First-principles data

## AgMg2InS4 [Cm]
r²SCAN's bands fitted to HSE06's (with spin-orbit coupling) results
band gap of the bands used, in HSE06 with spin-orbit coupling: 1.70 eV